Simulation summary

rev-vdW-DF2 run on atomic H adsorbed on Rh(111) finished: shortest H-Rh distance (adsorbate H, surface Rh) = 1.84 Å